Task: estimate the PBEsol result for tetragonal Cu2FeMnN2Ni4 in No. 139 (remark: not the ground state).
Answer: ΔE_mix vs. P4/mmm MnNi2CuN and P4/mmm FeNi2CuN 2.326 meV/atom, ν_H 0.346, longitudinal sound speed in the polycrystalline material 5.921 km s⁻¹, shear sound speed (polycrystalline) 2.872 km s⁻¹ and θ_D^el 442.6 K